* hexagonal La2O3 in P-3m1, N on O's site next to interstitial H, charge +1, spin 1/2, on the O site with 6 La at a mean 2.73 Å, about C1 symmetry, nucleus: La with 6 O at 2.31 to 2.79 Å and 1 N at 2.80 Å, 2.8 Å from the atom with the most spin: HSE (remark: this charge is never the stable one; the isotropic part lacks core polarization) isotropic part of the ¹³⁹La hyperfine tensor 6.49 MHz, lanthanum-139 axial hyperfine parameter b (with A∥ = a + 2b) 12.8 MHz